crystal  system  theory  remark  result
adsorbed Al cluster of size n = 5 on Pt(111)  lowest-energy 2D structure, lying flat  r²SCAN+rVV10  the program warned about an electronic state  minimum Al–Al distance within the cluster 2.78 Å; nearest-neighbor distance to a surface Pt atom 2.40 Å; net atomic charge summed over the cluster, Bader method 6.99 e; Σm_Hirshfeld over the cluster atoms (spin only) 0.0 μB; cluster–substrate binding energy excluding the relaxation of the detached cluster (positive = bound) 18.53 eV
Al ad-cluster of 4 atoms on Si(111) with full H termination, one H to each top Si atom  lowest-energy 2D structure, lying flat  r²SCAN+rVV10  the flat form may be barely stable, or a saddle; the flat form isn't level  minimum Al–Al distance within the cluster 2.46 Å; nearest-neighbor distance to a surface H atom 1.72 Å; Σm_Hirshfeld over the cluster atoms (spin only) 0.0 μB; cluster–substrate binding energy excluding the relaxation of the detached cluster (positive = bound) 1.22 eV
4-atom Al cluster on the Al(111) surface  lowest-energy 2D structure, lying flat  r²SCAN+rVV10  -  minimum Al–Al distance within the cluster 2.68 Å; nearest-neighbor distance to a surface Al atom 2.67 Å; Σm_Hirshfeld over the cluster atoms (spin only) 0.0 μB; cluster–substrate binding energy excluding the relaxation of the detached cluster (positive = bound) 6.79 eV
adsorbed Al cluster of size n = 2 on Co(0001)  lowest-energy 2D structure, lying flat  RPBE  -  minimum Al–Al distance within the cluster 2.68 Å; nearest-neighbor distance to a surface Co atom 2.39 Å; net atomic charge summed over the cluster, Bader method 1.46 e; Σm_Hirshfeld over the cluster atoms (spin only) 0.2 μB; cluster–substrate binding energy excluding the relaxation of the detached cluster (positive = bound) 5.04 eV